low-density a-InGaZnO4 (ρ = 5.24 g/cm³), O atom (bonded to 2 In and 1 Ga; 3.82 Å from the defect) at interstitial H (charge -1; as a hydroxyl; nearest metals Zn at 2.3 Å, Zn at 2.6 Å, In at 2.9 Å, In at 3.0 Å and In at 3.3 Å) | LAK on r2SCAN geometries (remark: such values missed their lab check; a learned potential made the glass; metals trap two of the electrons, and in HSE06 such forms are almost never as stable as charge +1) | ¹⁷O quadrupole coupling C_Q (eQV_zz/h) 3.85 MHz